{"compound": "BaSrMoO₄ (barium strontium molybdenum oxide)", "space_group": "I4mm, No. 107", "method": "PBE", "electronic density of states near the Fermi level (within about 0.4 eV) [states/eV per atom]": 0.387}
{"compound": "HgCaGeSb₂", "space_group": "P6̄m2, No. 187", "system": "Sc_{Ca}, 1 in 6", "method": "LDA", "electronic density of states near the Fermi level (within about 0.4 eV) [states/eV per atom]": 0.473}
{"compound": "MgSnSb₂ (magnesium tin antimonide)", "space_group": "R3m, No. 160", "method": "PBE", "electronic density of states near the Fermi level (within about 0.4 eV) [states/eV per atom]": 0.210}
{"compound": "Ti₂NbAl₉ intermetallic", "space_group": "P1̄, No. 2", "system": "Vac_{Al}× (site 2 of 4), 24-atom cell", "method": "r2SCAN", "electronic density of states near the Fermi level (within about 0.4 eV) [states/eV per atom]": 0.490}
{"compound": "HfWO₄ (hafnium tungsten oxide)", "space_group": "P2₁/c, No. 14", "method": "LDA", "electronic density of states near the Fermi level (within about 0.4 eV) [states/eV per atom]": 0.534}
{"compound": "alpha-SnO", "space_group": "P4/nmm", "system": "In substituting for Sn, 1 in 16", "method": "LDA", "electronic density of states near the Fermi level (within about 0.4 eV) [states/eV per atom]": 0.097}
{"compound": "NiPt₇ intermetallic", "space_group": "P4/mmm, No. 123", "system": "far pair", "method": "PBEsol", "electronic density of states near the Fermi level (within about 0.4 eV) [states/eV per atom]": 1.517, "spin polarisation near the Fermi level [%]": -16.06, "total magnetic moment per cell [μB]": 4.185, "max. atomic spin moment ms [μB]": 0.772}
{"compound": "Ti₂TaMoSe₈ (titanium tantalum molybdenum selenide)", "space_group": "Pmm2, No. 25", "system": "Hf_{Ti} (site 1 of 2), 1 in 4", "method": "rev-vdW-DF2", "electronic density of states near the Fermi level (within about 0.4 eV) [states/eV per atom]": 0.512}
{"compound": "HfTi₄N₅ (hafnium titanium nitride)", "space_group": "R3̄m, No. 166", "system": "Na_{Hf}, 1 in 4", "method": "r2SCAN", "electronic density of states near the Fermi level (within about 0.4 eV) [states/eV per atom]": 0.370}
{"compound": "WMo2AlN4", "space_group": "P1", "system": "C substituting for N (next to 1 Mo and 2 W), 1 in 12", "method": "r2SCAN", "electronic density of states near the Fermi level (within about 0.4 eV) [states/eV per atom]": 0.375}
{"compound": "BaSrBi₅Sb (barium strontium bismuth antimonide)", "space_group": "P4/mmm, No. 123", "method": "r2SCAN", "remark": "doubtful", "electronic density of states near the Fermi level (within about 0.4 eV) [states/eV per atom]": 0.535}
{"compound": "HfZrTi₂N₂ (hafnium zirconium titanium nitride)", "space_group": "Cmmm, No. 65", "system": "Tiᵢ×, 24-atom cell", "method": "r²SCAN+D3(BJ)", "electronic density of states near the Fermi level (within about 0.4 eV) [states/eV per atom]": 0.539}
{"compound": "ThRhAl intermetallic", "space_group": "P6̄2m, No. 189", "method": "r2SCAN", "electronic density of states near the Fermi level (within about 0.4 eV) [states/eV per atom]": 0.613}
{"compound": "1T-titanium(IV) selenide", "method": "r²SCAN+D3(BJ)", "electronic density of states near the Fermi level (within about 0.4 eV) [states/eV per atom]": 0.236}
{"compound": "HfTiVN₃ (hafnium titanium vanadium nitride)", "space_group": "P3m1, No. 156", "method": "PBEsol", "electronic density of states near the Fermi level (within about 0.4 eV) [states/eV per atom]": 0.510}
{"compound": "Re₂B (rhenium boride)", "space_group": "I4/mcm, No. 140", "system": "Cr_{Re}, 1 in 16", "method": "r2SCAN", "electronic density of states near the Fermi level (within about 0.4 eV) [states/eV per atom]": 0.461}
{"compound": "Ba2TiRuO6", "space_group": "P4/mmm", "method": "vdW-DF-cx", "electronic density of states near the Fermi level (within about 0.4 eV) [states/eV per atom]": 0.356, "spin polarisation near the Fermi level [%]": 4.42, "max. atomic spin moment ms [μB]": 0.395}
{"compound": "AuCu3-type Ga₃Lu", "system": "Lu_{Ga}×, 32-atom cell", "method": "r2SCAN", "electronic density of states near the Fermi level (within about 0.4 eV) [states/eV per atom]": 0.338}
{"compound": "Al₃Co₆TaNiTi", "space_group": "Pmm2, No. 25", "method": "PBEsol", "electronic density of states near the Fermi level (within about 0.4 eV) [states/eV per atom]": 0.911, "spin polarisation near the Fermi level [%]": -33.37, "max. atomic spin moment ms [μB]": 1.414}
{"compound": "Ti₂TaHfGe₄Si₄", "space_group": "C222, No. 21", "method": "WC", "electronic density of states near the Fermi level (within about 0.4 eV) [states/eV per atom]": 0.283}
{"compound": "NiPdGeSi", "space_group": "P2₁, No. 4", "method": "r2SCAN", "electronic density of states near the Fermi level (within about 0.4 eV) [states/eV per atom]": 0.321}
{"compound": "W₃MoSi₈ (tungsten molybdenum silicide)", "space_group": "P2/m, No. 10", "system": "Vac_{Si}× (site 1 of 4), 24-atom cell", "method": "AM05", "electronic density of states near the Fermi level (within about 0.4 eV) [states/eV per atom]": 0.360}
{"compound": "NaCl-type yttrium monoarsenide", "method": "LDA", "electronic density of states near the Fermi level (within about 0.4 eV) [states/eV per atom]": 0.118}
{"compound": "TaNb₂N₃ (tantalum niobium nitride)", "space_group": "P2₁/m, No. 11", "system": "F_{N} (next to 3 Nb and 3 Ta), 8.33% F", "method": "PBEsol", "electronic density of states near the Fermi level (within about 0.4 eV) [states/eV per atom]": 0.410}
{"compound": "TaNb₃O₈ (tantalum niobium oxide)", "space_group": "Cmmm, No. 65", "system": "Vac_{Nb}× (site 2 of 2), 24-atom cell", "method": "PBE", "electronic density of states near the Fermi level (within about 0.4 eV) [states/eV per atom]": 0.196}
{"compound": "NaLiMo₂O₆ (sodium lithium molybdenum oxide)", "space_group": "R32, No. 155", "method": "PBE", "electronic density of states near the Fermi level (within about 0.4 eV) [states/eV per atom]": 0.245}
{"compound": "NaAlGe (sodium aluminum germanide)", "space_group": "P4/nmm, No. 129", "system": "Sn_{Ge}, 1 in 8", "method": "LDA", "electronic density of states near the Fermi level (within about 0.4 eV) [states/eV per atom]": 0.181}
{"compound": "MgIn2As", "space_group": "Cm", "method": "LAK", "electronic density of states near the Fermi level (within about 0.4 eV) [states/eV per atom]": 0.216}
{"compound": "Zr2Ta5C7", "space_group": "C2/m", "method": "PBEsol", "electronic density of states near the Fermi level (within about 0.4 eV) [states/eV per atom]": 0.291}
{"compound": "Si5C3Ge2", "space_group": "Cm", "system": "P substituting for Si (site 5 of 5), 1 in 15", "method": "LDA", "electronic density of states near the Fermi level (within about 0.4 eV) [states/eV per atom]": 0.139}
{"compound": "Cd₄Se₃S", "space_group": "Pm3̄m, No. 221", "system": "Se_{S}×, 32-atom cell", "method": "RPBE+D3", "electronic density of states near the Fermi level (within about 0.4 eV) [states/eV per atom]": 0.128}
{"compound": "IrCoNiAl3", "space_group": "P4mm", "system": "neutral Ni vacancy, 24-atom cell", "method": "r2SCAN", "electronic density of states near the Fermi level (within about 0.4 eV) [states/eV per atom]": 0.305, "spin polarisation near the Fermi level [%]": 17.25, "total magnetic moment per cell [μB]": 2.1, "max. atomic spin moment ms [μB]": 0.790}